Crystal; Space group; Functional; Result
HgBe₄Te₄S; No. 160; r2SCAN; "rigidity modulus 35 GPa; elastic modulus (E) 87 GPa"
HfIr₃B₄; No. 176; Meep, on r2SCAN; "dense L/S contrast of the mask 96.3 %; mask-induced best-focus difference between two pitches 5.1 nm"
Y₄Ga₂O₉; No. 14; r2SCAN; net magnetization 0.00 Bohr magnetons per atom
SrGe₅(P₂Se₆)₃; No. 7; r2SCAN+rVV10; mean atomic volume 25.5 A^3/atom